{"compound": "orthorhombic LaNiSnSi", "space_group": "#63", "method": "DFT-PBEsol", "density of electronic states g(E) within roughly 0.2 eV on either side of the Fermi level [states/eV per atom]": 0.413}
{"compound": "TiNbSb", "space_group": "P4/nmm", "system": "(001) surface, 17.6 Å film", "method": "vdW-DF3-opt2", "density of electronic states g(E) within roughly 0.2 eV on either side of the Fermi level [states/eV per atom]": 0.888}